First-principles data

formula  symmetry  system  theory  remark  change in total supercell magnetisation on introducing a vacancy [μB]
aluminum orthoborate  Cc  Vac_O^0 center  DFT-r2SCAN  -  0.00
Ti3Si  Cmcm  neutral Ti vacancy  DFT-PBEsol  -  0.00
AgCuZnGeTe4  I-4  Vac_Te^0 center  r²SCAN+rVV10  -  0.00
La4AuTe3  Pm-3m  neutral La vacancy  r²SCAN+rVV10  -  0.00
Hf2ZnN  Cmcm  Vac_Zn^0 center  DFT-r2SCAN  -  0.00
Ti8O2N3  C2/m  Vac_N^0 center  DFT-r2SCAN  -  0.00
Pb4GeTeS4  R3m  Vac_Pb^0 center  r²SCAN+rVV10  -  0.00
K7Au3O2  I4/mmm  Vac_K^0 center  DFT-r2SCAN  unsure  0.00
LaMgAg4  Cmmm  neutral La vacancy  DFT-r2SCAN  -  0.00
TaRh4Zn3  P4/mmm  Vac_Zn^0 center  DFT-r2SCAN  -  0.00
HfNb3C4  Pm-3m  Vac_C^0 center  DFT-r2SCAN  -  0.00
indium monoselenide  P-3m1  Vac_Se^0 center  r²SCAN+rVV10  -  0.00
Zr8In4CN3  P-3m1  Vac_N^0 center  DFT-r2SCAN  -  0.00
Y2Ag2InSn  P3m1  Vac_Sn^0 center  r²SCAN+rVV10  -  0.00
CuIn3P2Te2  P-4m2  Vac_Cu^0 center  r²SCAN+rVV10  -  0.00